First-principles data

PBE0-D3(BJ)//ωB97X-D3(BJ) run on C2H5⁻ + CF3 fragmentation channel in DEA to gaseous CF3CH2CH3, parent molecule: 1,1,1-trifluoropropane (remark: not checked against measurements) finished: thermochemical threshold energy at 0 K = 4.51 eV